{"compound": "RbMg4P3", "space_group": "R-3m, No. 166", "method": "Boltzmann equation in r²SCAN+rVV10", "off-diagonal fraction κOD/κL at 300 K (BTE, r2SCAN) [%]": 4.27, "κL anisotropy (max/min) at 300 K from the r²SCAN phonon BTE": 2.70, "lattice thermal conductivity along the least conductive direction at 300 K (BTE, r2SCAN) [W/m·K]": 1.76, "average relative linewidth ⟨Γ/ω⟩ at 300 K from the r2SCAN phonon Boltzmann equation [%]": 1.92, "Tr(κL)/3 at 300 K from DFT (r2SCAN) and the Boltzmann transport equation [W/m·K]": 3.75}
{"compound": "Al5As3S3", "space_group": "Cm, No. 8", "method": "evGW0", "calculated E_gap [eV]": 3.05}
{"compound": "orthorhombic lanthanum dititanate", "space_group": "Cmc21, No. 36", "measured": "La2Ti2O7 (monoclinic layered perovskite, P21): density = 5.78 g/cm³ (theoretical density from unit cell)", "method": "r2SCAN", "theoretical density [g/cm3]": 5.78, "formation energy with respect to competing phases [meV/atom]": 7, "cohesive energy per atom [eV per atom]": 7.01}
{"compound": "Sr2Ga2S5", "space_group": "Pbca, No. 61", "method": "HSE06", "calculated E_gap [eV]": 3.77}
{"compound": "La2Fe2Te5", "space_group": "Cmc21", "method": "r2SCAN", "theoretical density [g/cm3]": 6.63, "formation energy with respect to competing phases [meV/atom]": 74, "cohesive energy per atom [eV per atom]": 4.21}
{"compound": "HfZr2C(0001) slab", "space_group": "R-3m, No. 166", "method": "r2SCAN", "surface formation energy [J/m2]": 1.78}
{"compound": "Mo3S4(3-1-21) slab", "space_group": "R-3, No. 148", "method": "r2SCAN", "surface formation energy [J/m2]": 0.55}
{"compound": "tetradymite-type Sb2Te2Se", "space_group": "R-3m, No. 166", "method": "r²SCAN+rVV10", "lattice thermal conductivity κa at 300 K from r2SCAN BTE calculations [W/m·K]": 2.54, "κL along b at 300 K (r2SCAN, phonon BTE) [W/m·K]": 2.54, "r2SCAN BTE lattice thermal conductivity along c at 300 K [W/m·K]": 0.68, "cutoff MFP giving half of the total lattice thermal conductivity at 300 K by the BTE with the r2SCAN meta-GGA [nm]": 21.2, "isotropic average of the lattice thermal conductivity tensor at 300 K without isotopic disorder (phonon Boltzmann equation, r2SCAN meta-GGA) [W/m·K]": 1.93, "four-phonon scattering rate of heat-carrying phonons normalized to their total rate at 300 K (Boltzmann equation, r2SCAN functional) [%]": 9.6}